First-principles data

RPBE predicts that a regular Ge-O bond near the interface of GeO2 on Ge(001) (1.4 Å into the amorphous GeO2 from interface 1, total charge 0, reaction: Ge-O + H2 → Ge-H + H-O) (remark: one path at one site in one model; may include a change elsewhere in the stack; not checked against measurements) has an initial-state energy on the reaction path, measured from the bare neutral site and isolated H2 of 0.38 eV, a saddle-point energy relative to the neutral site and H2 at infinite separation of 1.95 eV and a final-state energy relative to the isolated neutral site and gas-phase H2 of 0.09 eV.

RPBE predicts that O vacancy in the vicinity of the a-SiO2/a-HfO2 interface (model no. 2) (1.8 Å into the amorphous HfO2 from interface 1, total charge 0, reaction: among the atoms of the O vacancy + H2, a step that breaks Hf-O, Hf-O, Hf-H, Hf-H, Hf-O and Hf-O and forms Hf-H, Hf-H, Hf-O and Hf-H) (remark: one path at one site in one model; not checked against measurements) has an initial-state energy on the reaction path, measured from the bare neutral site and isolated H2 of -0.46 eV and a final-state energy relative to the isolated neutral site and gas-phase H2 of -1.04 eV.

RPBE gives near-interface oxygen vacancy in a-La2O3/a-SiO2 (2.4 Å into the amorphous La2O3 from interface 1, total charge 0, reaction: the O vacancy + H2 → 2 H on its cations) (remark: one path at one site in one model; the start was held apart, and is no minimum; a lower spin state wasn't relaxed; not checked against measurements) an initial-state energy on the reaction path, measured from the bare neutral site and isolated H2 of 0.44 eV.

RPBE gives an O vacancy near the interface of HfSiO4 on Si(001) (7.1 Å into the amorphous HfSiO4 from interface 1, the upper (001) face of Si against HfSiO4, total charge 0, reaction: the O vacancy + H2 → 2 H on its cations) (remark: one path at one site in one model; not checked against measurements) an initial-state energy on the reaction path, measured from the bare neutral site and isolated H2 of 0.04 eV, a saddle-point energy relative to the neutral site and H2 at infinite separation of 0.83 eV and a final-state energy relative to the isolated neutral site and gas-phase H2 of -0.07 eV.

r2SCAN gives a non-defective Si-O bond near the SiO2-on-4H-SiC interface (polar faces, model 4) (1.4 Å into the amorphous SiO2 from interface 1, the Si face, (0001), of 4H-SiC against SiO2, total charge 0, reaction: Si-O + H2 → Si-H + H-O) (remark: one path at one site in one model; not checked against measurements) an initial-state energy on the reaction path, measured from the bare neutral site and isolated H2 of -0.01 eV, a saddle-point energy relative to the neutral site and H2 at infinite separation of 2.31 eV and a final-state energy relative to the isolated neutral site and gas-phase H2 of 1.42 eV.

RPBE gives an O vacancy near the interface of SiO2 on the polar faces of GaN (6.1 Å into the amorphous SiO2 from interface 1, the Ga face, (0001), of GaN against SiO2, total charge 0, reaction: Si-Si + H2 → Si-H + H-Si) (remark: one path at one site in one model; may include a change elsewhere in the stack; not checked against measurements) an initial-state energy on the reaction path, measured from the bare neutral site and isolated H2 of 0.35 eV, a saddle-point energy relative to the neutral site and H2 at infinite separation of 2.50 eV and a final-state energy relative to the isolated neutral site and gas-phase H2 of -1.33 eV.